Within r2SCAN+D3(BJ), triclinic P4SeO7 [P-1] (remark: doubtful: it includes the strain energy of another functional's geometry) is found to have a heat of formation of -1.7 eV per atom. Within MACE-MPA-0 (machine-learned potential), monoclinic C18H8N4S2 [C2/m] (remark: doubtful: it includes the strain energy of another functional's geometry) is found to have a heat of formation of 0.0 eV per atom. Within HSEsol, hexagonal WMo2Se6 [P-6m2] is found to have a calculated bandgap energy of 1.4 eV. Within MACE-MPA-0 (machine-learned potential), tetragonal Ta2MnFeIr2Al2 [P-4m2] is found to have a Voigt–Reuss–Hill shear modulus of 90.18 GPa, a modulus of elasticity (Hill average) of 240.0 GPa, a C11 of 381.0 GPa, a C12 of 126.6 GPa, a C13 of 200.7 GPa and a C33 of 311.2 GPa. orthorhombic LaCoIrAsP [C222] was studied in GGA-PBEsol, where its DOS near EF (about ±0.2 eV) equals 0.657 states/eV per atom, its Voigt–Reuss–Hill shear modulus equals 44.19 GPa, its modulus of elasticity (Hill average) equals 118.7 GPa, its Voigt-Reuss-Hill Poisson ratio ν_VRH equals 0.343, its aggregate compressional wave velocity VP equals 4.405 km/s and its transverse sound velocity vt of the polycrystalline aggregate equals 2.152 km/s. Sr3Pb3N2Bi2 [P-3m1] (at 4 GPa) was studied in GGA-PBEsol, where its atomic volume equals 25 Å³/atom. orthorhombic Ba2AuN [Cmcm] ((001) in-plane biaxial strain of +1%) was studied in r²SCAN, where its distance from nitrogen to the furthest atom in its first coordination sphere equals 2.838 angstrom and its lattice strain perpendicular to the (001) planes equals -1.044 %. CO2 [P42/mnm] (at 2 GPa) was studied in rVV10, where its lowest ω_opt(Γ) (< 0 if imaginary) equals 127.2 1/cm. hexagonal YLiO2 [P6_3/mmc] was studied in r²SCAN, where its threshold energy for strong absorption (10 per micrometer) equals 4.833 eV, its R(589 nm) equals 8.873 %, its refractive index n (λ = 589 nm) equals 1.849, its imaginary refractive index (589 nm) equals 0.000, its refractive index n (λ = 193 nm) equals 2.205 and its imaginary refractive index (193 nm) equals 0.580. hexagonal RuN3O3Br [P6_3mc] was studied in r2SCAN+D3(BJ) (remark: doubtful), where its direction-averaged hole mass mh (harmonic mean) equals 2.252 m0. monoclinic Ge3Si4C3 [Cm] was studied in PBEsol+D3(BJ) (remark: doubtful: the k-mesh, or the interpolation on it, may be too coarse), where its DOS near EF (about ±0.2 eV) equals 0.098 states/eV per atom. tetragonal Rh4CuAl5 [P4/mmm] ((001) in-plane biaxial strain of +1.2%) was studied in HSE, where its calculated bandgap energy equals 0.0 eV. InAu2Sb3 [Imm2] was studied in r²SCAN, where its heat of formation equals 0.0 eV per atom. cubic PdSi2 [Fm-3m] was studied in GGA-PBEsol, where its heat of formation equals -0.3 eV per atom. monoclinic C6Br2N4S2 [P2_1/c] (under 6 GPa pressure) was studied in rVV10, where its atomic volume equals 13 Å³/atom. Within PBEsol+D3, hexagonal Zn4AlGaO7 [P6_3/mmc] is found to have a calculated smallest valence-to-conduction band gap at the same k-point of 1.356 eV. triclinic Gd2Co2B3C [P1] (under 3 GPa pressure) was studied in GGA-PBEsol, where its distance from gadolinium to the furthest atom in its first coordination sphere equals 3.090 angstrom and its relative volume change equals -1.901 %. Within GGA-PBEsol, Hf6CoSe2 [P-62m] (+0.8% uniaxial strain along [1-100]) is found to have a DOS near EF (about ±0.2 eV) of 0.522 states/eV per atom, an energy relative to the unstrained structure of 0.558 meV atom⁻¹ and a stress along the uniaxial loading direction (positive for tension) of 1.317 GPa. trigonal Fe3Co3Ni4 [P3m1] was studied in GGA-PBEsol, where its heat of formation equals 0.0 eV per atom. monoclinic V2Ti3Si4 [P2_1/c] ((001) in-plane biaxial strain of +1.5%) was studied in r²SCAN, where its a-axis length equals 6.668 angstrom, its lattice parameter b equals 6.694 angstrom, its lattice parameter c equals 6.295 angstrom, its mass density equals 4.492 g/cm3, its ⟨dNN⟩ equals 2.476 angstrom and its smallest first-neighbour distance of vanadium equals 2.569 angstrom. Within rVV10, triclinic C11H20N2Se3 [P1] is found to have a heat of formation of -0.1 eV per atom. antiperovskite Sc3InN [Pm-3m] was studied in GGA-PBEsol, where its B0 equals 115 GPa. rhombohedral InAlS3 [R3c] ((0001) in-plane biaxial strain of +1%) was studied in WC, where its atomic volume equals 20 Å³/atom. triclinic CdClI [P-1] (ordered Cm structure with 58% unlike-atom pairs) was studied in MACE-MPA-0+D3(BJ) (machine-learned potential), where its atomic volume equals 31 Å³/atom. Within HSE, rhombohedral In2GaB2N5 [R3m] is found to have a calculated bandgap energy of 1.6 eV. Within r²SCAN, monoclinic CaBiS2Br [C2/m] is found to have an effective mass of electrons of 0.41 m0. BaCu2Si [P63/mmc] was studied in GGA-PBEsol, where its DOS near EF (about ±0.2 eV) equals 0.398 states/eV per atom. Within r²SCAN, tetragonal TiRh ((001) in-plane biaxial strain of +2%) is found to have a DOS near EF (about ±0.2 eV) of 1.262 states/eV per atom, a mean carrier speed at the Fermi energy of 3.549 10⁵ m/s and an average in-plane stress (σxx + σyy)/2 (tensile > 0) of 2.594 GPa. trigonal HfTi4S10 [P-3m1] ((0001) in-plane biaxial strain of +3%) was studied in r2SCAN+D3(BJ), where its a-axis length equals 3.558 angstrom, its lattice parameter c equals 28.18 angstrom, its mass density equals 3.713 g/cm3, its ⟨dNN⟩ equals 2.467 angstrom, its smallest first-neighbour distance of hafnium equals 2.520 angstrom and its distance from hafnium to the furthest atom in its first coordination sphere equals 2.520 angstrom. Within GGA-PBEsol, trigonal Al2B2P3As [P3m1] (remark: without LO-TO splitting) is found to have a highest Γ-point phonon frequency of 711 1/cm. La2Sb2Te3 [R-3m] was studied in r2SCAN+rVV10, where its B0 equals 27 GPa. Within vdW-DF-cx, B5AlP5As [P3m1] (+1.5% uniaxial strain along [11-20]) is found to have a DOS near EF (about ±0.4 eV) of 0.082 states/eV per atom.